First-principles data

According to r2SCAN+rVV10, SnSr₄At₄ (C2/m) has an average QTAIM charge of Sr of 1.42 e, an average QTAIM charge of Sn of -2.39 e and an average QTAIM charge of At of -0.82 e.
At the r2SCAN level, Sc3AlO (P63/mmc) shows a lightness in the CIE L*a*b* color space of 75, an a* (CIELAB colour) of -3, a colour coordinate b* of 6 and a chroma in the CIE L*a*b* colour space of 7.
At the r2SCAN level, Ni₄HoP₂ (P4₂/mnm) shows an interband imaginary permittivity ε″ at 3 eV of 9.8 and an interband imaginary permittivity ε″ at 5 eV of 7.8.
At the r2SCAN level, Rh₃BSb (P1̄) shows a DOS at EF with SOC of 0.32 per eV per atom.